a free-standing (011) slab of polar orthorhombic (Pca21) HfO₂ with 8 cation layers (polar axis c, with 1 H2O taken up on each face and 1 × (H⁺ taken off on the positive face and H⁺ added on the negative face) per 37 Å² cell) was studied in LDA on r2SCAN+rVV10 geometries (remark: not checked against measurements), where its surface energy (mean of both faces, relative to the crystal and free H2O at 0 K) equals 0.87 J/m², its energy relative to the bulk monoclinic (P21/c) phase and free H2O at 0 K equals 301.9 meV per cation and its energy of the crystal that it was cut from relative to the bulk monoclinic (P21/c) phase equals 48.6 meV per cation.
Within PBEsol on r2SCAN+rVV10 geometries, a slab model of the tetragonal ZrO₂ (101) surface (P42/nmc, free-standing, 5 cation layers) (indexed on a 3.6 × 3.6 × 5.2 Å cell, with 1 NH3 taken up on each face per 45 Å² cell) (remark: not checked against measurements) is found to have a surface energy (mean of both faces, relative to the crystal and free NH3 at 0 K) of 0.76 J/m², an energy relative to the bulk monoclinic (P21/c) phase and free NH3 at 0 K of 293.3 meV per cation, an energy of the crystal that it was cut from relative to the bulk monoclinic (P21/c) phase of 78.7 meV per cation and an energy change from the bare film (per NH3 taken up, negative if favorable) of -1.234 eV.